Computed values

Compound & Symmetry & Case & Functional & Remark & Result \\
\hline
C15 CaPt2 & - & structure optimized with r2SCAN & r²SCAN + Boltzmann transport with a constant mean free path & this method missed its lab check; the mean Hall coefficient's sign depends on the scattering that is assumed; the bands' parts of the mean Hall coefficient nearly cancel, so unequal scattering could change even its sign & initial slope dρ_H/dB of the ordinary Hall resistivity at 295 K (negative if electron-like) -0.601 ×10⁻¹⁰ m³/C \\
RuSc2Si2 & C2/m & relaxed using the r2SCAN functional, b the shortest axis and a the longest & PBEsol + Boltzmann transport with a constant mean free path & the same calculation in r2SCAN missed its lab check; a component's sign depends on the scattering that is assumed; so anisotropic that a polycrystal's value can lie far from the mean & directionally averaged low-field Hall coefficient R_0 at T = 295 K 0.781 ×10⁻¹⁰ m³/C \\
KRh2P2 & I4/mmm & r2SCAN structure & r²SCAN+SOC + Boltzmann transport with a constant relaxation time & the same calculation in r2SCAN missed its lab check on Hall coefficients for a constant mean free path; a component's sign depends on the scattering that is assumed; so anisotropic that a polycrystal's value can lie far from the mean; numerically unsure, as it hardly conducts in one direction & ordinary R_H (B ∥ a, B → 0, 295 K) 1.70 ×10⁻¹⁰ m³/C; weak-field ordinary Hall constant at 295 K for a c-axis field (positive if hole-like) -5.26 ×10⁻¹⁰ m³/C; directionally averaged low-field Hall coefficient R_0 at T = 295 K -0.617 ×10⁻¹⁰ m³/C \\
Pd5InAs & P4/mmm & r2SCAN structure & PBEsol + Boltzmann transport with a constant mean free path & the same calculation in r2SCAN missed its lab check; a component's sign depends on the scattering that is assumed & ordinary R_H (B ∥ a, B → 0, 295 K) -3.77 ×10⁻¹⁰ m³/C; weak-field ordinary Hall constant at 295 K for a c-axis field (positive if hole-like) 5.31 ×10⁻¹⁰ m³/C; directionally averaged low-field Hall coefficient R_0 at T = 295 K -0.740 ×10⁻¹⁰ m³/C \\
La7Pd3 & P63mc & structure optimized with r2SCAN & PBEsol + Boltzmann transport with a constant mean free path & the same calculation in r2SCAN missed its lab check & ordinary R_H (B ∥ a, B → 0, 295 K) 2.99 ×10⁻¹⁰ m³/C; weak-field ordinary Hall constant at 295 K for a c-axis field (positive if hole-like) -13.8 ×10⁻¹⁰ m³/C; directionally averaged low-field Hall coefficient R_0 at T = 295 K -2.61 ×10⁻¹⁰ m³/C \\
NbNiSi & Pnma & r²SCAN geometry, b < a < c setting & LAK + Boltzmann transport with a constant mean free path & the same calculation in r2SCAN missed its lab check; a component's sign depends on the scattering that is assumed & ordinary R_H (B ∥ a, B → 0, 295 K) 0.103 ×10⁻¹⁰ m³/C; weak-field ordinary Hall coefficient at 295 K with the magnetic field along the b axis -1.87 ×10⁻¹⁰ m³/C; weak-field ordinary Hall constant at 295 K for a c-axis field (positive if hole-like) -3.74 ×10⁻¹⁰ m³/C; directionally averaged low-field Hall coefficient R_0 at T = 295 K -1.83 ×10⁻¹⁰ m³/C \\
AsMgPt5 & P4/mmm & structure optimized with r2SCAN & PBEsol + Boltzmann transport with a constant mean free path & the same calculation in r2SCAN missed its lab check & ordinary R_H (B ∥ a, B → 0, 295 K) 5.64 ×10⁻¹⁰ m³/C; weak-field ordinary Hall constant at 295 K for a c-axis field (positive if hole-like) 2.32 ×10⁻¹⁰ m³/C; directionally averaged low-field Hall coefficient R_0 at T = 295 K 4.53 ×10⁻¹⁰ m³/C \\
NiSc & Pm-3m & - & r²SCAN + Boltzmann transport with electron-phonon scattering & this method missed its lab check on Hall coefficients for a constant mean free path & initial slope dρ_H/dB of the ordinary Hall resistivity at 295 K (negative if electron-like) -0.199 ×10⁻¹⁰ m³/C; phonon-limited Hall mobility μ_H at 295 K 2.4 cm²/(V s) \\
BaTl4 & C2/m & relaxed using the r2SCAN functional, b the shortest axis and a the longest & LAK + Boltzmann transport with a constant mean free path & the same calculation in r2SCAN missed its lab check & directionally averaged low-field Hall coefficient R_0 at T = 295 K 4.83 ×10⁻¹⁰ m³/C \\
Cu8Rb3Se6 & C2/m & relaxed using the r2SCAN functional, b the shortest axis and a the longest & r²SCAN+SOC + Boltzmann transport with a constant relaxation time & the same calculation in r2SCAN missed its lab check on Hall coefficients for a constant mean free path; so anisotropic that a polycrystal's value can lie far from the mean; numerically unsure, as it hardly conducts in one direction & directionally averaged low-field Hall coefficient R_0 at T = 295 K -1.05 ×10⁻¹⁰ m³/C \\
ZrGa2-type Al2Ti & - & structure optimized with r2SCAN, axes chosen so that b > c > a & PBEsol + Boltzmann transport with a constant mean free path & the same calculation in r2SCAN missed its lab check & ordinary R_H (B ∥ a, B → 0, 295 K) -1.46 ×10⁻¹⁰ m³/C; weak-field ordinary Hall coefficient at 295 K with the magnetic field along the b axis -2.15 ×10⁻¹⁰ m³/C; weak-field ordinary Hall constant at 295 K for a c-axis field (positive if hole-like) 0.195 ×10⁻¹⁰ m³/C; directionally averaged low-field Hall coefficient R_0 at T = 295 K -1.14 ×10⁻¹⁰ m³/C \\
BaPdSb2 & Cmcm & structure optimized with r2SCAN, axes chosen so that b > c > a & LAK + Boltzmann transport with a constant relaxation time & the same calculation in r2SCAN missed its lab check on Hall coefficients for a constant mean free path; without dispersion, so weakly bound layers or chains may lie too far apart; so anisotropic that a polycrystal's value can lie far from the mean & ordinary R_H (B ∥ a, B → 0, 295 K) -6.74 ×10⁻¹⁰ m³/C; weak-field ordinary Hall coefficient at 295 K with the magnetic field along the b axis 2.67 ×10⁻¹⁰ m³/C; weak-field ordinary Hall constant at 295 K for a c-axis field (positive if hole-like) 10.7 ×10⁻¹⁰ m³/C; directionally averaged low-field Hall coefficient R_0 at T = 295 K 2.21 ×10⁻¹⁰ m³/C \\
NiGa5 & I4/mcm & r2SCAN structure & LAK + Boltzmann transport with a constant relaxation time & the same calculation in r2SCAN missed its lab check on Hall coefficients for a constant mean free path; the mean Hall coefficient's sign depends on the scattering that is assumed; so anisotropic that a polycrystal's value can lie far from the mean & ordinary R_H (B ∥ a, B → 0, 295 K) 3.97 ×10⁻¹⁰ m³/C; weak-field ordinary Hall constant at 295 K for a c-axis field (positive if hole-like) 2.35 ×10⁻¹⁰ m³/C; directionally averaged low-field Hall coefficient R_0 at T = 295 K 3.43 ×10⁻¹⁰ m³/C \\
PdSn3 & Cmce & relaxed using the r2SCAN functional, b the shortest axis and a the longest & r²SCAN + Boltzmann transport with a constant relaxation time & this method missed its lab check on Hall coefficients for a constant mean free path & ordinary R_H (B ∥ a, B → 0, 295 K) -6.92 ×10⁻¹⁰ m³/C; weak-field ordinary Hall coefficient at 295 K with the magnetic field along the b axis 1.17 ×10⁻¹⁰ m³/C; weak-field ordinary Hall constant at 295 K for a c-axis field (positive if hole-like) -1.31 ×10⁻¹⁰ m³/C; directionally averaged low-field Hall coefficient R_0 at T = 295 K -2.35 ×10⁻¹⁰ m³/C \\
B3C4Lu4 & P-1 & r2SCAN-relaxed structure, a < b < c & r²SCAN + Boltzmann transport with a constant mean free path & this method missed its lab check; the mean Hall coefficient's sign depends on the scattering that is assumed; the bands' parts of the mean Hall coefficient nearly cancel, so unequal scattering could change even its sign; so anisotropic that a polycrystal's value can lie far from the mean & directionally averaged low-field Hall coefficient R_0 at T = 295 K 0.375 ×10⁻¹⁰ m³/C \\
B19 IrMo & Pmma & r²SCAN geometry, b < a < c setting & LAK + Boltzmann transport with a constant mean free path & the same calculation in r2SCAN missed its lab check & ordinary R_H (B ∥ a, B → 0, 295 K) 1.88 ×10⁻¹⁰ m³/C; weak-field ordinary Hall coefficient at 295 K with the magnetic field along the b axis 1.55 ×10⁻¹⁰ m³/C; weak-field ordinary Hall constant at 295 K for a c-axis field (positive if hole-like) 0.681 ×10⁻¹⁰ m³/C; directionally averaged low-field Hall coefficient R_0 at T = 295 K 1.37 ×10⁻¹⁰ m³/C \\
orthorhombic platinum dibismuthide & - & r2SCAN-relaxed structure, a < b < c & LAK + Boltzmann transport with a constant relaxation time & the same calculation in r2SCAN missed its lab check on Hall coefficients for a constant mean free path; without dispersion, so weakly bound layers or chains may lie too far apart & ordinary R_H (B ∥ a, B → 0, 295 K) -15.6 ×10⁻¹⁰ m³/C; weak-field ordinary Hall coefficient at 295 K with the magnetic field along the b axis -21.1 ×10⁻¹⁰ m³/C; weak-field ordinary Hall constant at 295 K for a c-axis field (positive if hole-like) -13.6 ×10⁻¹⁰ m³/C; directionally averaged low-field Hall coefficient R_0 at T = 295 K -16.8 ×10⁻¹⁰ m³/C \\
LuCoC2 & Amm2 & axes a < b < c & PBEsol + Boltzmann transport with electron-phonon scattering & the same calculation in r2SCAN missed its lab check on Hall coefficients for a constant mean free path; so anisotropic that a polycrystal's value can lie far from the mean & ordinary R_H (B ∥ a, B → 0, 295 K) 6.11 ×10⁻¹⁰ m³/C; weak-field ordinary Hall coefficient at 295 K with the magnetic field along the b axis 0.509 ×10⁻¹⁰ m³/C; weak-field ordinary Hall constant at 295 K for a c-axis field (positive if hole-like) -3.65 ×10⁻¹⁰ m³/C; directionally averaged low-field Hall coefficient R_0 at T = 295 K 0.989 ×10⁻¹⁰ m³/C; 295 K Hall mobility calculated from directional means (phonon scattering only) 2.9 cm²/(V s) \\
IrNbSi & Pnma & r²SCAN geometry, b < a < c setting & r²SCAN + Boltzmann transport with a constant relaxation time & this method missed its lab check on Hall coefficients for a constant mean free path; a component's sign depends on the scattering that is assumed & ordinary R_H (B ∥ a, B → 0, 295 K) -3.90 ×10⁻¹⁰ m³/C; weak-field ordinary Hall coefficient at 295 K with the magnetic field along the b axis -0.568 ×10⁻¹⁰ m³/C; weak-field ordinary Hall constant at 295 K for a c-axis field (positive if hole-like) -16.6 ×10⁻¹⁰ m³/C; directionally averaged low-field Hall coefficient R_0 at T = 295 K -7.03 ×10⁻¹⁰ m³/C \\
YIrSn & Pnma & r2SCAN structure, axes b < a < c & r²SCAN+SOC + Boltzmann transport with a constant mean free path & the same calculation in r2SCAN missed its lab check; a component's sign depends on the scattering that is assumed; so anisotropic that a polycrystal's value can lie far from the mean & ordinary R_H (B ∥ a, B → 0, 295 K) 4.19 ×10⁻¹⁰ m³/C; weak-field ordinary Hall coefficient at 295 K with the magnetic field along the b axis -0.920 ×10⁻¹⁰ m³/C; weak-field ordinary Hall constant at 295 K for a c-axis field (positive if hole-like) 0.633 ×10⁻¹⁰ m³/C; directionally averaged low-field Hall coefficient R_0 at T = 295 K 1.30 ×10⁻¹⁰ m³/C \\
InPt2Y & P63/mmc & structure optimized with r2SCAN & r²SCAN + Boltzmann transport with a constant mean free path & this method missed its lab check; the mean Hall coefficient's sign depends on the scattering that is assumed & ordinary R_H (B ∥ a, B → 0, 295 K) -2.04 ×10⁻¹⁰ m³/C; weak-field ordinary Hall constant at 295 K for a c-axis field (positive if hole-like) -0.652 ×10⁻¹⁰ m³/C; directionally averaged low-field Hall coefficient R_0 at T = 295 K -1.58 ×10⁻¹⁰ m³/C \\
B2CRh2Y & I4/mmm & structure optimized with r2SCAN & HSE06 + Boltzmann transport with a constant relaxation time & the same calculation in r2SCAN missed its lab check on Hall coefficients for a constant mean free path & ordinary R_H (B ∥ a, B → 0, 295 K) 1.40 ×10⁻¹⁰ m³/C; weak-field ordinary Hall constant at 295 K for a c-axis field (positive if hole-like) 1.33 ×10⁻¹⁰ m³/C; directionally averaged low-field Hall coefficient R_0 at T = 295 K 1.38 ×10⁻¹⁰ m³/C \\
HfSn2 & P6222 & r2SCAN structure & r²SCAN+SOC + Boltzmann transport with a constant relaxation time & the same calculation in r2SCAN missed its lab check on Hall coefficients for a constant mean free path; the mean Hall coefficient's sign depends on the scattering that is assumed & ordinary R_H (B ∥ a, B → 0, 295 K) -1.77 ×10⁻¹⁰ m³/C; weak-field ordinary Hall constant at 295 K for a c-axis field (positive if hole-like) -1.04 ×10⁻¹⁰ m³/C; directionally averaged low-field Hall coefficient R_0 at T = 295 K -1.53 ×10⁻¹⁰ m³/C \\
half-Heusler MgNiSb & F-43m & - & RPBE + Boltzmann transport with electron-phonon scattering & the same calculation in r2SCAN missed its lab check on Hall coefficients for a constant mean free path & initial slope dρ_H/dB of the ordinary Hall resistivity at 295 K (negative if electron-like) 1.84 ×10⁻¹⁰ m³/C; phonon-limited Hall mobility μ_H at 295 K 19 cm²/(V s) \\
BeTa2 & I4/mcm & structure optimized with r2SCAN & r²SCAN + Boltzmann transport with a constant mean free path & this method missed its lab check & ordinary R_H (B ∥ a, B → 0, 295 K) 1.76 ×10⁻¹⁰ m³/C; weak-field ordinary Hall constant at 295 K for a c-axis field (positive if hole-like) 5.04 ×10⁻¹⁰ m³/C; directionally averaged low-field Hall coefficient R_0 at T = 295 K 2.85 ×10⁻¹⁰ m³/C \\
As4BaCu8 & I4/m & structure optimized with r2SCAN & HSE06 + Boltzmann transport with a constant relaxation time & the same calculation in r2SCAN missed its lab check on Hall coefficients for a constant mean free path; so anisotropic that a polycrystal's value can lie far from the mean & ordinary R_H (B ∥ a, B → 0, 295 K) 4.51 ×10⁻¹⁰ m³/C; weak-field ordinary Hall constant at 295 K for a c-axis field (positive if hole-like) 11.9 ×10⁻¹⁰ m³/C; directionally averaged low-field Hall coefficient R_0 at T = 295 K 6.98 ×10⁻¹⁰ m³/C \\
Ag3Ca5 & I4/mcm & structure optimized with r2SCAN & LAK + Boltzmann transport with a constant relaxation time & the same calculation in r2SCAN missed its lab check on Hall coefficients for a constant mean free path & ordinary R_H (B ∥ a, B → 0, 295 K) -9.81 ×10⁻¹⁰ m³/C; weak-field ordinary Hall constant at 295 K for a c-axis field (positive if hole-like) -5.22 ×10⁻¹⁰ m³/C; directionally averaged low-field Hall coefficient R_0 at T = 295 K -8.28 ×10⁻¹⁰ m³/C \\
ZrCd & P4/nmm & r2SCAN structure & r²SCAN+SOC + Boltzmann transport with a constant relaxation time & the same calculation in r2SCAN missed its lab check on Hall coefficients for a constant mean free path; a component's sign depends on the scattering that is assumed & ordinary R_H (B ∥ a, B → 0, 295 K) 5.86 ×10⁻¹⁰ m³/C; weak-field ordinary Hall constant at 295 K for a c-axis field (positive if hole-like) 0.236 ×10⁻¹⁰ m³/C; directionally averaged low-field Hall coefficient R_0 at T = 295 K 3.99 ×10⁻¹⁰ m³/C \\
NiAs2 (nickel diarsenide) & Pbca & r2SCAN-relaxed structure, a < b < c & r²SCAN + Boltzmann transport with a constant relaxation time & this method missed its lab check on Hall coefficients for a constant mean free path; a component's sign depends on the scattering that is assumed & ordinary R_H (B ∥ a, B → 0, 295 K) -17.1 ×10⁻¹⁰ m³/C; weak-field ordinary Hall coefficient at 295 K with the magnetic field along the b axis -5.43 ×10⁻¹⁰ m³/C; weak-field ordinary Hall constant at 295 K for a c-axis field (positive if hole-like) -3.76 ×10⁻¹⁰ m³/C; directionally averaged low-field Hall coefficient R_0 at T = 295 K -8.76 ×10⁻¹⁰ m³/C \\
Ca (calcium) & Im-3m & structure optimized with r2SCAN & LAK + Boltzmann transport with a constant mean free path & the same calculation in r2SCAN missed its lab check; the lattice has imaginary phonons at 295 K in one or more functionals & initial slope dρ_H/dB of the ordinary Hall resistivity at 295 K (negative if electron-like) -1.30 ×10⁻¹⁰ m³/C \\
LaP2Ru2 & I4/mmm & structure optimized with r2SCAN & LAK + Boltzmann transport with a constant relaxation time & the same calculation in r2SCAN missed its lab check on Hall coefficients for a constant mean free path & ordinary R_H (B ∥ a, B → 0, 295 K) 2.08 ×10⁻¹⁰ m³/C; weak-field ordinary Hall constant at 295 K for a c-axis field (positive if hole-like) -4.59 ×10⁻¹⁰ m³/C; directionally averaged low-field Hall coefficient R_0 at T = 295 K -0.144 ×10⁻¹⁰ m³/C \\
HfPV & Pnma & r²SCAN geometry, b < a < c setting & r²SCAN + Boltzmann transport with a constant mean free path & this method missed its lab check; a component's sign depends on the scattering that is assumed; the bands' parts of the mean Hall coefficient nearly cancel, so unequal scattering could change even its sign & ordinary R_H (B ∥ a, B → 0, 295 K) 0.742 ×10⁻¹⁰ m³/C; weak-field ordinary Hall coefficient at 295 K with the magnetic field along the b axis 2.21 ×10⁻¹⁰ m³/C; weak-field ordinary Hall constant at 295 K for a c-axis field (positive if hole-like) -5.58 ×10⁻¹⁰ m³/C; directionally averaged low-field Hall coefficient R_0 at T = 295 K -0.877 ×10⁻¹⁰ m³/C \\